CCSD(T)-corrected RPA+rSE//r2SCAN+rVV10 run on SiMe3(NMe2) adsorbed on bare β-Si3N4(0001), intact molecule, surface coverage 0.67 nm^-2 (remark: not checked against measurements; the surface is metastable, as it has a lower form; at best metastable, as a reacted form is lower in r2SCAN+rVV10) finished: adsorption energy (negative if bound) = -2.48 eV
PBEsol on r2SCAN+rVV10 geometries run on freestanding (100)-oriented tetragonal HfO₂ (P42/nmc) thin film with a thickness of 8 cation layers, Miller indices referred to a 3.6 × 3.6 × 5.2 Å cell, NH substituted for O, 1 per 37 Å² surface cell on each side (remark: not checked against measurements; the film left that phase as it relaxed, and what it became depends on the search; sensitive to the arrangement of H) finished: abs(E_vac(top face) − E_vac(bottom face)) = 0.00 eV
RPBE run on CuAl₂ [I4/mcm], vacancy-mediated Al self-diffusion jump, jump vector (0.18, -0.5, 0) in fractional coordinates, jump length 3.19 Å (remark: not checked against measurements) finished: forward hop barrier = 0.92 eV
r2SCAN+rVV10 run on Cu(100) with 1/4 ML of substitutional Al in the topmost layer (remark: the added element's arrangement is assumed) finished: vacuum work function = 4.65 eV
PBEsol + Boltzmann transport with a constant relaxation time run on ScNiC2 [P4/nmm], r2SCAN structure (remark: the same calculation in r2SCAN missed its lab check on Hall coefficients for a constant mean free path; the mean Hall coefficient's sign depends on the scattering that is assumed) finished: weak-field ordinary Hall coefficient at 295 K with the magnetic field along the a axis = 0.577 ×10⁻¹⁰ m³/C, low-field ordinary R_H (295 K, H ∥ c) = 0.829 ×10⁻¹⁰ m³/C, direction-averaged ordinary low-field Hall coefficient R_H at 295 K (negative for electrons) = 0.661 ×10⁻¹⁰ m³/C
r2SCAN meta-GGA run on low quartz (SiO₂), point defect S_O, spin state with total moment 1 μB for defect charge +1 and 0 μB for defect charge 0 (remark: such barriers missed their lab check, and real ones can be far lower) finished: hole capture barrier E_b (classical, CCD, initial charge state q = 0) = 0.00 eV, Marcus activation energy for hole capture by the defect in charge state 0 = 0.01 eV
r2SCAN ΔSCF on r2SCAN+rVV10 geometries run on clean (100) surface of TiN, C atom (bonded to 3 H and C) of intact adsorbed butanal, surface coverage 0.86 nm⁻² (remark: not checked against measurements; the hole is probably overscreened in this small cell; a charge-transfer final state, so the main line may lie higher) finished: core-level C 1s binding-energy shift (relative to C bonded to 3 H and C in gaseous butanal, after adding the adsorbate-free surface's work function) = -2.00 eV, final-state (screening) part of the C 1s shift (relative to C bonded to 3 H and C in gaseous butanal, after adding the adsorbate-free surface's work function) = -1.46 eV
r2SCAN+rVV10//rev-vdW-DF2 run on dissociation of adsorbed CH₂C(C)C into adsorbed CHC(C)C and H on Ru(10-15) (remark: the same calculation in rev-vdW-DF2 missed its lab check) finished: barrier height from the adsorbed reactant to the transition state = 1.11 eV
B2GP-PLYP-D3(BJ)//ωB97X-D3(BJ) run on gas-phase dissociative electron attachment e⁻ + ScCp2 → ScCp + Cp⁻ (remark: not checked against measurements) finished: thermochemical threshold at 0 K = 2.82 eV
harmonic transition-state theory on rev-vdW-DF2 run on the reaction Mo(OH)Cl* → MoCl* + OH* on Mo/N-terminated β-Mo2N(001) (remark: this method missed its lab check on barriers) finished: log₁₀ of the forward rate constant k_f (s⁻¹) at 200 °C = 2.2, log₁₀ of the forward rate constant k_f (s⁻¹) at 300 °C = 4.3, log₁₀ of the forward rate constant k_f (s⁻¹) at 400 °C = 5.7, log10 of the site-normalized backward rate constant in s⁻¹ at unit coverages, 300 °C = 9.7
HSE06 on r2SCAN geometries run on amorphous oxide with a metal composition of In:Ga:Zn = 2:1:1, O atom (bonded to 3 In and 1 Ga at 1.85 to 2.33 Å), pristine structure from quench run 5 (remark: such values missed their lab check; a learned potential made the glass) finished: C_Q(¹⁷O) = -3.54 MHz
r2SCAN on PBEsol geometries run on Re₂Al [I4/mmm], randomly distributed substitutional Re on Al sites, 19% of Al sites, equivalent to 6.2 per 100 total lattice sites finished: rough proportion of the projected density of states (PDOS) at the Fermi energy due to aluminum = 1 %, rough proportion of the projected density of states (PDOS) at the Fermi energy due to rhenium = 99 %
one-shot HSE06 on r2SCAN+rVV10 orbitals and geometries run on freestanding (001)-oriented ZrO₂ thin film 6 cation layers thick, cut from the ferroelectric orthorhombic Pca2_1 phase, polar c axis, +3% in-plane biaxial strain, unpassivated, face labels refer to the polarization before relaxation (remark: not checked against measurements; the film left that phase as it relaxed, and what it became depends on the search; the k-mesh can miss a band edge) finished: ionization energy at the positive polar face = 8.33 eV, ionization potential of the negatively polarized surface = 8.34 eV, EA of the positively polarized surface = 3.21 eV, electron affinity of the negative polar surface = 3.23 eV, calculated E_gap (counting any surface states) = 5.11 eV
optB88-vdW//r2SCAN+rVV10 run on bare cobalt(0001), reaction Ru(tmm)(CO)3 → Ru(tmm)(CO)2* + CO* (Ru(tmm)(CO)3 = tricarbonyl(trimethylenemethane)ruthenium) at a full inhibitor layer of acetylacetone (enol) (bound by Hacac → C5H7O2* + ½ H2; 2.7 per nm²), 1.47 nm² supercell (remark: not checked against measurements; the inhibitors move aside, over an unknown barrier) finished: energy of the adsorbed products relative to the separated reactants = -0.22 eV
ωB97M-V//PBE0-D3(BJ) run on the gas-phase reaction Co(CO)2(NO)(N2) → Co(CO)2(NO) + N2 (remark: this method missed its lab check; the functionals disagree widely; spin-contaminated) finished: bond dissociation enthalpy (BDE) at 298 K = 42.8 kJ mol⁻¹, G(products) − G(reactants) at 298 K and 1 bar = 0.0 kJ mol⁻¹, G(products) − G(reactants) at 500 K and 1 bar = -30 kJ mol⁻¹, G(products) − G(reactants) at 700 K and 1 bar = -59 kJ mol⁻¹
r2SCAN with HSE06 band edges run on WO₃ [P2₁/c], point defect Hf_W finished: zero-phonon line energy E_ZPL for capture of an electron by the defect with charge -1 = 2.09 eV, Franck–Condon shift for electron capture at charge -1 = 1.11 eV, average phonon energy for electron capture in charge state -1 = 55 meV, lower bound on the HR factor for electron capture at charge -1 = 20.2, classical CC-diagram barrier to nonradiative electron trapping by a defect of charge -1 = 0.21 eV, emission linewidth at 300 K for electron capture by the -1 charge state = 0.66 eV
r2SCAN-D4//ωB97X-D3(BJ) run on gas-phase dissociative electron attachment e⁻ + Te(iPr)2 → Te(iPr) + iPr⁻ (remark: not checked against measurements; a structure keeps a stray imaginary mode) finished: thermochemical threshold at 0 K = 2.24 eV
PBE0-D3(BJ) on r2SCAN+rVV10 geometries run on non-crystalline Si₂N₂O, reaction Si-N + HF → Si-F + H-N of one molecule with one Si-N bond, one site selected as typical, initial bond length 1.75 Å, attacked Si linked to 1 O and 3 N, leaving-group N to 3 Si at 87° and 134° to the bond being broken (remark: a learned potential made the glass; the highest of 3 saddles) finished: calculated Γ-point band gap of the cell at the transition state = 5.99 eV
HSE06 on r2SCAN geometries run on amorphous InGaZnO₄ (a-InGaZnO₄), O atom (of a hydroxyl; neighbours Zn at 2.06 Å (which has 4 O), Zn at 2.07 Å (4 O), In at 2.24 Å (6 O); H at 0.969 Å; 0.97 Å from the defect) at interstitial H (charge -1; as a hydroxyl; nearest metals Zn at 2.6 Å, Zn at 2.7 Å, In at 2.7 Å, In at 2.9 Å and Zn at 3.4 Å) (remark: such values missed their lab check; a learned potential made the glass; it may ionize in a larger cell; metals trap two of the electrons, and in HSE06 such forms are almost never as stable as charge +1) finished: C_Q(¹⁷O) = -6.16 MHz, electric field gradient asymmetry parameter = 0.28
ωB97M-V/C-PCM//B3LYP-D4 run on the aqueous cleavage of the Si-C bond of Si(OH)3-CH2SiH3 (a cluster model of SiC or SiCO) by HF with H3O⁺, 3 further explicit waters, etchant at 1 mol/L, its parts already together, dissociative path (remark: this method missed its lab check) finished: Gibbs free energy of the reactant complex relative to the separated reactants at 25 °C = 27.7 kJ mol⁻¹, free energy ΔG at 25 °C of the first activated complex, for transfer of H, taking the separated reactants as zero = 151.6 kJ mol⁻¹, Gibbs energy at 25 °C of intermediate 1 (bond not yet cleaved) with respect to the infinitely separated reactants = 130.3 kJ mol⁻¹, ΔG(INT2) vs. separated reactants (bond broken, site left vacant, 25 °C) = 107.1 kJ mol⁻¹, Gibbs free energy of the product complex relative to the separated reactants at 25 °C = -80.7 kJ mol⁻¹
transition-state theory on ωB97M(2)//PBE0-D3(BJ) run on the gas-phase reaction Bi(NEt2)3 → Bi(NHEt)(NEt2)2 + C2H4 (remark: not checked against measurements) finished: log10 of the HPL rate constant k∞ in s⁻¹ at 200 °C = -15.2, log10 of the HPL rate constant k∞ in s⁻¹ at 300 °C = -10.2, log10 of the HPL rate constant k∞ in s⁻¹ at 400 °C = -6.7
LC-ωPBE-D3(BJ)/SMD//B3LYP-D4 with no outer waters run on aqueous conversion of [Ce(H2O)8]³⁺ (square antiprismatic, doublet) to [Ce(H2O)7]³⁺ (capped octahedral, doublet), reaction balanced with liquid water (remark: not checked against measurements) finished: ΔG° at 25 °C = 4.2 kJ mol⁻¹
HSE06 hybrid DFT run on bixbyite In₂O₃, vanadium-for-In substitution, In site with 6 O ligands, mean bond length 2.19 Å, net spin moment 1 μB when the charge is +1 and 2 μB when it is 0 (remark: the carrier changes its orbital on the way; from an extrapolated curve; such barriers missed their lab check, and real ones can be far lower) finished: nonradiative electron capture barrier in the Marcus approximation, charge state +1 before capture = 0.15 eV
HSE06 hybrid DFT run on Pt substituting for W in free-standing monolayer 2H-WSe₂ (remark: the spin is unsure; may be a broken-symmetry spin state; such sites, shapes and spins missed their lab check) finished: spin magnetic moment per supercell, charge state 0 = 0.0 Bohr magnetons